DFT results

Within LAK ΔSCF on r²SCAN geometries, a-InGaZnO (In:Ga:Zn = 1:1:2) (defectless) (remark: such values missed their lab check; a learned potential made the glass) is found to have a change in the mean O 1s − In 3d binding-energy difference relative to crystalline In2O3, highest of 8 quenched samples of 0.22 eV, a sample-to-sample variation (1σ) of the shift in the average O 1s minus In 3d binding-energy separation for 8 quenched samples of 0.05 eV, a change in the average core-level binding-energy difference O 1s minus Zn 2p from crystalline ZnO, average of 8 quenched samples of -0.37 eV, a change in the average core-level binding-energy difference O 1s minus Zn 2p from crystalline ZnO, minimum among 8 quenched samples of -0.54 eV, a change in the mean O 1s − Zn 2p binding-energy difference relative to crystalline ZnO, highest of 8 quenched samples of -0.30 eV and a sample-to-sample variation (1σ) of the shift in the average O 1s minus Zn 2p binding-energy separation for 8 quenched samples of 0.08 eV. Within HSE06 ΔSCF on r²SCAN geometries, amorphous In-Ga oxide (In:Ga = 2:1) (defect-free, quenched sample 6) (remark: such values missed their lab check; a learned potential made the glass) is found to have a change in the mean O 1s − In 3d binding energy difference relative to crystalline In2O3 of -0.06 eV and a change in the average O 1s − Ga 2p binding energy difference relative to crystalline β-Ga2O3 of -0.43 eV.